DFT results

Task: estimate the PBEsol result for the (0001) trigonal Sc₂O₃ surface (P3̄m1) (d_slab = 16.6 Å).
Answer: electron affinity 3.2 eV